{"compound": "NbSe2", "system": "sheet, +0.75% biaxial strain in its plane", "method": "PBE", "lowest Γ-point phonon frequency excluding acoustic modes (imaginary reported as negative) [1/cm]": 122.0}
{"compound": "ordered In0.25Ga0.75As0.75Sb0.25", "space_group": "Amm2, orthorhombic", "system": "+1.5% [010]/[100] shear strain", "method": "PBEsol", "lowest Γ-point phonon frequency excluding acoustic modes (imaginary reported as negative) [1/cm]": 43.55}
{"compound": "L12 scandium trialuminide", "system": "(001)-plane biaxial strain: +0.75%", "method": "PBE", "lowest Γ-point phonon frequency excluding acoustic modes (imaginary reported as negative) [1/cm]": 224.3}
{"compound": "sinoite (disilicon dinitride oxide)", "system": "ε_[100] = -1.2%, uniaxial", "method": "LDA", "lowest Γ-point phonon frequency excluding acoustic modes (imaginary reported as negative) [1/cm]": 174.1, "orientationally averaged electronic relative permittivity ε_r,∞": 3.369, "orientationally averaged refractive index in the long-wavelength limit": 1.836, "expt.": "unstrained Si2N2O (sinoite, Cmc21): refractive index = 1.85 (at 589 nm, greatest principal value)"}